Computed values

tetragonal (P42/nmc) HfO2 with Sc on 3.12% of the cation sites and Nb on 3.12% of the cation sites, stress-free, one quasi-random Hf30ScNbO64 cell by DFT (r2SCAN) (remark: not checked against measurements; the tetragonal cell has distorted in this method) -> shortest edge of the pseudocubic cell 5.062 Å, middle edge of the pseudocubic cell 5.085 Å, longest edge of the pseudocubic cell 5.228 Å
tetragonal (P42/nmc) ZrO2 with Ba on 3.12% of the cation sites and compensating vacancies on 1.56% of the O sites, clamped to the polar phase's (001) plane at +1% biaxial strain, in its own lowest orientation, one quasi-random Zr31BaO63 cell by DFT-LDA (remark: not checked against measurements; the tetragonal cell is distorted, and is tetragonal only on average) -> shortest edge of the pseudocubic cell 5.036 Å, middle edge of the pseudocubic cell 5.067 Å, longest edge of the pseudocubic cell 5.284 Å
aluminum-doped tetragonal Hf₀.₅Zr₀.₅O₂ (space group P42/nmc) with Al on 6.25% of its cation sites and compensating vacancies on 1.56% of its O sites, epitaxially strained to the (111) plane of the polar phase at 0% biaxial strain, in its own lowest-energy orientation, single Hf₁₅Zr₁₅Al₂O₆₃ SQS by DFT (PBEsol) (remark: not checked against measurements; the tetragonal cell is distorted, and is tetragonal only on average) -> shortest edge of the pseudocubic cell 5.061 Å, middle edge of the pseudocubic cell 5.068 Å, longest edge of the pseudocubic cell 5.186 Å
polar o-HfO₂ with 3.12% of the cations replaced by Mg and 1.56% of the O sites left vacant as compensation, epitaxially strained to the (111) plane of the polar phase at +3% biaxial strain, in its own lowest-energy orientation, single Hf₃₁MgO₆₃ SQS by DFT (r2SCAN) (remark: not checked against measurements) -> shortest edge of the pseudocubic cell 5.093 Å, middle edge of the pseudocubic cell 5.111 Å, longest edge of the pseudocubic cell 5.326 Å
In-doped m-Hf₀.₅Zr₀.₅O₂ (P21/c), 12.5 cat% In, with 3.12% compensating O vacancies, no applied stress, one SQS realization with cell contents Hf₁₄Zr₁₄In₄O₆₂ by DFT (PBEsol) (remark: not checked against measurements) -> shortest edge of the pseudocubic cell 5.147 Å, middle edge of the pseudocubic cell 5.182 Å, longest edge of the pseudocubic cell 5.308 Å
antipolar Pbca HfO₂ with cation-site fractions of 6.25% Mo and 3.12% compensating vacancies, no applied stress, one SQS realization with cell contents Hf₂₉Mo₂O₆₄ by DFT-LDA (remark: not checked against measurements) -> shortest edge of the pseudocubic cell 4.930 Å, middle edge of the pseudocubic cell 4.990 Å, longest edge of the pseudocubic cell 5.166 Å
polar o-Hf₀.₅Zr₀.₅O₂ with 3.12% of the cations replaced by Ca and 1.56% of the O sites left vacant as compensation, epitaxially strained to the (001) plane of the polar phase at -3% biaxial strain, in its own lowest-energy orientation, single Zr₁₆Hf₁₅CaO₆₃ SQS by r2SCAN+rVV10 (remark: not checked against measurements) -> shortest edge of the pseudocubic cell 4.894 Å, middle edge of the pseudocubic cell 5.095 Å, longest edge of the pseudocubic cell 5.314 Å
Ce-substituted Hf₀.₅Zr₀.₅O₂ (monoclinic, P21/c) with a Ce cation fraction of 6.25%, epitaxially strained to the (001) plane of the polar phase at 0% biaxial strain, in its own lowest-energy orientation, single Hf₁₅Zr₁₅Ce₂O₆₄ SQS by DFT (PBEsol) (remark: not checked against measurements) -> shortest edge of the pseudocubic cell 5.061 Å, middle edge of the pseudocubic cell 5.260 Å, longest edge of the pseudocubic cell 5.296 Å
Sr-doped m-Hf₀.₅Zr₀.₅O₂ (P21/c), 3.12 cat% Sr, with 1.56% compensating O vacancies, epitaxially strained to the (111) plane of the polar phase at +2% biaxial strain, in its own lowest-energy orientation, single Zr₁₆Hf₁₅SrO₆₃ SQS by DFT (PBEsol) (remark: not checked against measurements) -> shortest edge of the pseudocubic cell 4.957 Å, middle edge of the pseudocubic cell 5.126 Å, longest edge of the pseudocubic cell 5.326 Å
tetragonal (P42/nmc) Hf0.5Zr0.5O2 with Nb on 6.25% of the cation sites and N on 3.12% of the anion sites, stress-free, one quasi-random Hf15Zr15Nb2O62N2 cell by DFT-LDA (remark: not checked against measurements) -> shortest edge of the pseudocubic cell 5.014 Å, middle edge of the pseudocubic cell 5.017 Å, longest edge of the pseudocubic cell 5.110 Å
Sn-substituted Hf₀.₅Zr₀.₅O₂ (monoclinic, P21/c) with a Sn cation fraction of 6.25%, epitaxially strained to the (001) plane of the polar phase at 0% biaxial strain, in its own lowest-energy orientation, single Hf₁₅Zr₁₅Sn₂O₆₄ SQS by DFT (r2SCAN) (remark: not checked against measurements) -> shortest edge of the pseudocubic cell 5.047 Å, middle edge of the pseudocubic cell 5.275 Å, longest edge of the pseudocubic cell 5.287 Å
antipolar orthorhombic (Pbca) ZrO2 with Ge on 12.5% of the cation sites, with the dopants filling adjacent cation planes in turn, normal to the polar phase's c axis, Zr₂₈Ge₄O₆₄ supercell, zero stress by DFT (r2SCAN) (remark: not checked against measurements) -> shortest edge of the pseudocubic cell 5.032 Å, middle edge of the pseudocubic cell 5.035 Å, longest edge of the pseudocubic cell 5.252 Å
Gd-doped m-ZrO₂ (P21/c), 6.25 cat% Gd, with 1.56% compensating O vacancies, epitaxially strained to the (001) plane of the polar phase at -1% biaxial strain, in its own lowest-energy orientation, single Zr₃₀Gd₂O₆₃ SQS by DFT-LDA (remark: not checked against measurements) -> shortest edge of the pseudocubic cell 4.992 Å, middle edge of the pseudocubic cell 5.164 Å, longest edge of the pseudocubic cell 5.320 Å
tetragonal (P42/nmc) ZrO2 with Ta on 12.5% of the cation sites and compensating vacancies on 3.12% of the cation sites, stress-free, one quasi-random Zr27Ta4O64 cell by hybrid DFT (HSE06) (remark: not checked against measurements; the tetragonal cell is distorted, and is tetragonal only on average) -> shortest edge of the pseudocubic cell 5.069 Å, middle edge of the pseudocubic cell 5.074 Å, longest edge of the pseudocubic cell 5.212 Å
Y-doped m-Hf₀.₅Zr₀.₅O₂ (P21/c), 6.25 cat% Y, with 1.56% compensating O vacancies, epitaxially strained to the (001) plane of the polar phase at -3% biaxial strain, in its own lowest-energy orientation, single Hf₁₅Zr₁₅Y₂O₆₃ SQS by DFT (PBEsol) (remark: not checked against measurements) -> shortest edge of the pseudocubic cell 4.898 Å, middle edge of the pseudocubic cell 5.096 Å, longest edge of the pseudocubic cell 5.436 Å
polar orthorhombic (Pca21) Hf0.5Zr0.5O2 with Gd on 6.25% of the cation sites and compensating vacancies on 1.56% of the O sites, clamped to the polar phase's (001) plane at -1% biaxial strain, in its own lowest orientation, one quasi-random Hf15Zr15Gd2O63 cell by DFT-LDA (remark: not checked against measurements) -> shortest edge of the pseudocubic cell 4.965 Å, middle edge of the pseudocubic cell 5.082 Å, longest edge of the pseudocubic cell 5.161 Å